DFT results

Within r²SCAN+rVV10, a neutral Sb atom on N's site in H-covered GaN(0001) (H on three top atoms in four, 1.05 nm² cell) (remark: this method missed its lab check; includes a rearrangement of the surface) is found to have an E_seg(6→4), negative = favourable of -0.56 eV.